Simulation summary

With HSE06 ΔSCF on r2SCAN geometries, we obtain for a Ga atom (neighbours O at 1.82, 1.84, 1.84 and 1.88 Å; nearest metal In at 2.93 Å) in a-InGaZnO$_4$ (low density, 5.53 g/cc) (sample 1, generated by quenching, no defect introduced) (remark: not checked against measurements; a learned potential made the glass) a Ga 2p BE shift vs. mean Ga BE of the defect-free film of 0.02 eV.